{"compound": "RhHgPb4", "space_group": "I422", "method": "SCAN", "calculated VBM–CBM gap [eV]": 0.00}
{"compound": "HfV3N4", "space_group": "P4/mmm", "method": "rSCAN", "calculated VBM–CBM gap [eV]": 0.00}